First-principles data

At the ωB97X-D3(BJ) level, the post-reaction complex of the silylation InCl3 + Si2Cl6 → In(SiCl3)Cl2 + SiCl4 in the gas phase (calculated as a singlet) shows a length of the In–Cl bond that is cleaved in the reaction of 2.82 Å, a Mayer bond order of the In–Cl bond broken in the reaction of 0.23, a scissile Si–Si bond distance of 4.70 Å, a Mayer bond order of the Si-Si bond cleaved in the reaction of 0.00, a r(In–Si) for the bond made in the reaction of 2.52 Å and a Mayer bond order for the indium–silicon bond established in the course of the reaction of 0.89.